First-principles data

CdInGaSnAs4 [I-4]; vdW-DF3-opt2; ΔH$_{mix}$ relative to CdIn$_2$SnAs$_4$ (I$\bar{4}$2m) and CdGa$_2$SnAs$_4$ (I$\bar{4}$2m): -2.511 meV atom⁻¹